## free-standing (0001) film of 6 cation layers cut from hexagonal (P-3m1) La2O3, indexed on a 3.9 × 3.9 × 6.1 Å cell, 2×2 cell, bare, doped with 1 Sc for La per 53 Å² cell, dopants in the second cation layer
PBEsol on r2SCAN+rVV10 geometries results
remark: the same calculation in r2SCAN+rVV10 missed its lab check
segregation energy relative to the film centre, negative if favourable: -0.169 eV per Sc

## vacuum-separated Hf0.5Zr0.5O2 (-111) slab containing 6 cation layers and constructed from the monoclinic structure (space group P21/c), Hf and Zr in alternate planes, bare, doped with 2 Sc for Hf and 1 O vacancy per 44 Å² cell, dopants in the outermost cation layer
PBEsol on r2SCAN+rVV10 geometries results
remark: the same calculation in r2SCAN+rVV10 missed its lab check
segregation energy relative to the film centre, negative if favourable: -0.638 eV per Sc

## a free-standing (0001) film of 7 cation layers cut from wurtzite (P63mc) GaN, 2×2 cell, with 3 × (OH⁻ added on the positive face and H⁺ added on the negative face), doped with 1 Sc for Ga per 35 Å² cell, dopants in the outermost cation layer at the polarization's negative face
r2SCAN+rVV10 results
remark: this method missed its lab check
segregation energy relative to the film centre, negative if favourable: 0.051 eV per Sc

## vacuum-separated HfO2 (-111) slab containing 6 cation layers and constructed from the monoclinic structure (space group P21/c), bare, doped with 2 Sc for Hf and 1 O vacancy per 44 Å² cell, dopants in the second cation layer
r2SCAN on r2SCAN+rVV10 geometries results
remark: the same calculation in r2SCAN+rVV10 missed its lab check; includes a move of the O vacancy to the surface
segregation energy relative to the film centre, negative if favourable: -0.316 eV per Sc